DFT results

## Ba4TeSe3 [Im-3m]
GGA-PBEsol results
remark: doubtful: the cell and its end members may not have kept one structure
energy of mixing ΔE_mix (reference states: BaTe and BaSe, both in space group Pm-3m): 26.67 meV per atom

## Ba4Te3Se [Im-3m]
WC results
remark: doubtful: it includes the strain energy of another functional's geometry
energy of mixing ΔE_mix (reference states: BaTe and BaSe, both in space group Pm-3m): 23.47 meV per atom